Computed values

crystal & symmetry & method & remark & energy relative to the composition-weighted average of Si4Ge3Sn and Si4C3Sn in their Pm forms [meV per atom] \\
\hline
Si4GeC2Sn & #6 & r2SCAN & doubtful: the cell and its end members may not have kept one structure & -56.25 \\